formula	space group	case	functional	remark	result	measured
cubic yttrium scandium aluminum oxide (Y3Sc2Al3O12)	Ia-3d	neutral yttrium on the scandium site (YSc), 80-atom cell	HSE06	-	computed largest energy gap near the Fermi level 6.051 eV; computed electronic gap between occupied and empty levels 6.051 eV	undoped Y3Sc2Al3O12 (garnet, Ia-3d): band gap 6.0 eV (298 K)
Hf4FeGa	P4/mcc	(110) surface, 9.0 Å film	r2SCAN	-	surface formation energy 1.75 J/m^2	-
trigonal Ti6Si2CF6	P-31m	-	rMS-RPBEl	doubtful: it includes the strain energy of another functional's geometry	E_form -1.70 eV per atom	-
tetragonal scandium silver antimonide (ScAg2Sb)	P4/mmm	-	PBEsol	-	density of states within about 0.4 eV of the Fermi energy 0.348 states/eV per atom	-
trigonal intermetallic NiZn2Al6	P31m	neutral nickel on the aluminum site (NiAl) (4-fold site), 27-atom cell, from the pure elements	LDA	doubtful: it includes the strain energy of another functional's geometry	defect formation energy -0.12 eV	-
AlBN2	P3m1	neutral N vacancy (next to 1 B), 36-atom cell, from the pure elements	r2SCAN	doubtful	defect formation energy 5.13 eV	-
tetragonal Cu2HgSiS4	I-42m	-	HSE06	-	ρ 5.151 g/cm³; average nearest-neighbor distance 2.241 angstrom; unit-cell parameter a 5.471 angstrom; unit-cell parameter c 10.43 angstrom; mean nearest-neighbour (NN) distance of sulfur for a coordination number of 4 2.342 angstrom	Cu2HgSiS4 (wurtz-stannite, Pmn21): density 5.218 g/cm³ (300 K, X-ray)
orthorhombic TaMoRuCo4Rh	Amm2	-	PBEsol	-	density of states within about 0.4 eV of the Fermi energy 0.910 states/eV per atom; E_mix (ref. TaMoRuCo5 and TaMoRuRh5, both Amm2) 0.691 meV per atom	-
tetragonal intermetallic Y10CdAg	I4/mmm	-	PBEsol	-	E_form -0.09 eV per atom	-
(110)-oriented clinopyroxene LiFeSi2O6 surface	C2/c	12.6 Å film	PBEsol+DMFT	not the ground state	largest paramagnetic-state d-shell local moment at long times 4.727 Bohr magnetons; max. instantaneous d moment 4.752 Bohr magnetons	-
MgScPd4Ga2	R-3m	(10-10) surface, 6.4 Å film	r2SCAN	-	average nearest-neighbor distance 2.584 angstrom; vertical distance between the film's topmost and bottommost nuclei 5.137 angstrom; minimum interatomic distance 2.485 angstrom	-
intermetallic Ag4Cu	-	thin film exposing the (001) face, about 9 Å thick ({111} on the underlying cubic axes), with Li for the outermost Ag	r2SCAN	-	density of states within about 0.2 eV of the Fermi energy 0.293 states/eV per atom	-
Y2Sc3In2N7	R3m	As substituting for N (site 3 of 7), 1 in 21	PBEsol	doubtful: it relaxed to a cell whose proportions differ from the given one's by over 8%	computed largest energy gap near the Fermi level 0.220 eV; computed electronic gap between occupied and empty levels 0.220 eV	-
(111)-oriented cubic intermetallic NbW surface	Fd-3m	18.5 Å film	PBEsol	-	work function Φ 3.70 eV	-
Cr2O3	-	(010) film, about 8 Å thick, with Al for the outermost Cr	MS-B86bl	-	VBM depth below vacuum 4.68 eV	-
(110)-oriented tetragonal intermetallic Ti3Ru2Pt surface	P4/mmm	6.6 Å film	PBEsol	-	density of states within about 0.2 eV of the Fermi energy 0.632 states/eV per atom	-
Ba5Se4Te	Immm	-	HLE17	-	computed VBM–CBM gap 2.74 eV	-
monoclinic vanadium oxide (V2O5)	P2_1/c	free-standing 2D crystal, 1 layer	r²SCAN+D3(BJ)	-	cleavage energy 0.37 J/m^2	-
monoclinic rubidium lanthanum bismuth selenide (Rb2LaBiSe4)	P2/m	neutral rubidium on the lanthanum site (RbLa), 32-atom cell, from the pure elements	r2SCAN	-	defect formation energy 6.23 eV	-
mercury zinc sulfide (HgZn2S3)	-	thin film exposing the (11-20) face, about 8 Å thick (on the ordered crystal's own axes), with Se for the outermost S	TASK	-	conduction band minimum below the vacuum level 3.44 eV	-
orthorhombic ytterbium magnesium germanide (YbMgGe)	Pnma	(100) surface, 3.6 Å film	HISS	doubtful: this k-mesh is coarse for a metal	VBM depth below vacuum 2.90 eV	-
FePdSb4	P21/c	(010) surface, 9.5 Å film	HSE06	-	computed VBM–CBM gap 0.00 eV	-
InSb2S4F	-	As substituting for Sb (5-fold site) in a sheet, 1 in 8	HSE06	-	computed largest energy gap near the Fermi level 2.576 eV; computed electronic gap between occupied and empty levels 2.576 eV	-
(001)-oriented monoclinic intermetallic Pd2Au2AgCu2 surface	C2/m	11.8 Å film	BEEF-vdW	-	density of states within about 0.2 eV of the Fermi energy 0.304 states/eV per atom	-
Ag2H2F5	Immm	(100) surface, 3.5 Å film	r2SCAN	-	work function Φ 7.99 eV	-
tetragonal calcium palladium hydride (Ca2PdH4)	I4/mmm	-	HSE06	-	computed VBM–CBM gap 0.68 eV	-
monoclinic As4Sb4TeSe5	P2/m	-	HSE06	doubtful: it includes the strain energy of another functional's geometry	E_mix (ref. As2Sb2Te3 and As2Sb2Se3, both R-3m) 16.25 meV per atom	-
Co7NiB8	Pm	neutral Co vacancy (site 6 of 7), 32-atom cell	LDA	-	density of states within about 0.4 eV of the Fermi energy 0.376 states/eV per atom	-
(010)-oriented orthorhombic intermetallic TiMo surface	Pmmn	11.0 Å film	WC	-	work function Φ 2.94 eV	-
Sr2Pd4AuGa3	P-4m2	Zn substituting for Ga (5-fold site), 6.67% Zn	HSE06	-	density of states within about 0.4 eV of the Fermi energy 0.362 states/eV per atom	-
SrPt4Ga2Al	R-3m	Ca substituting for Sr, 1 in 4	r²SCAN+SOC	-	density of states within about 0.4 eV of the Fermi energy 0.351 states/eV per atom	-
(11-20)-oriented rhombohedral SnGe3Se3Te surface	R3m	4.0 Å film	HSE06	-	average nearest-neighbor distance 2.619 angstrom; vertical distance between the film's topmost and bottommost nuclei 2.126 angstrom; minimum interatomic distance 2.523 angstrom	-